compound  symmetry  system  functional  remark  result
Fe6GaGe  P4/mmm  -  DFT (PBEsol)  -  orbital moment of the most magnetic element 0.058 μB; Poisson's ratio (Hill average) 0.322; longitudinal speed of sound in a polycrystal 6.104 km/s; transverse speed of sound in a polycrystal 3.128 km/s; elastic Debye temperature 460.8 K
Hf5Mn4Cu  P4/mmm, tetragonal  -  DFT-LDA  -  orbital moment of the most magnetic element 0.003 μB; Poisson's ratio (Hill average) 0.359; longitudinal speed of sound in a polycrystal 4.324 km/s; transverse speed of sound in a polycrystal 2.027 km/s; elastic Debye temperature 275.9 K
TaRuCoGa  F-43m  -  DFT (PBEsol)  -  orbital moment of the most magnetic element 0.037 μB
Pd2FeCo  Imm2, orthorhombic  using the Mn2FeCo cell parameters  DFT-LDA  -  orbital moment of the most magnetic element 0.043 μB
FeNi2Ga  P4/mmm, tetragonal  at p = 7.5 GPa  rVV10  -  orbital moment of the most magnetic element 0.081 μB
Mn4SnC2As  P-6m2, hexagonal  -  r2SCAN meta-GGA  not the ground state; doubtful  orbital moment of the most magnetic element 0.011 μB
VCo  Pm-3m  +3% uniaxial strain along [111]  DFT-LDA  -  orbital moment of the most magnetic element 0.032 μB; energy relative to the unstrained cell 7.655 meV/atom; uniaxial stress, positive in tension 7.134 GPa
inverse Heusler Fe2CoSi  -  +1% (001) biaxial strain  DFT-LDA  -  orbital moment of the most magnetic element 0.026 μB; energy relative to the unstrained cell 1.490 meV/atom; mean in-plane stress, positive in tension 2.497 GPa
VMnFeGa  F-43m, cubic  +2.4% uniaxial deformation along [111]  DFT (PBEsol)  -  orbital moment of the most magnetic element 0.026 μB; energy relative to the unstrained cell 6.726 meV/atom; uniaxial stress, positive in tension 7.695 GPa
FeRh4ZnIn2  P4/mmm, tetragonal  -  rVV10  -  orbital moment of the most magnetic element 0.083 μB; Poisson's ratio (Hill average) 0.328; longitudinal speed of sound in a polycrystal 4.941 km/s; transverse speed of sound in a polycrystal 2.498 km/s; elastic Debye temperature 333.5 K
alpha-Fe  -  +2% (110) biaxial strain  DFT-LDA  -  orbital moment of the most magnetic element 0.058 μB; mean in-plane stress, positive in tension 8.374 GPa
TaMn2Ga  P4/mmm  +1.2% biaxial strain in the (001) plane  DFT (PBEsol)  -  orbital moment of the most magnetic element 0.038 μB; energy relative to the unstrained cell 3.263 meV/atom; mean in-plane stress, positive in tension 2.831 GPa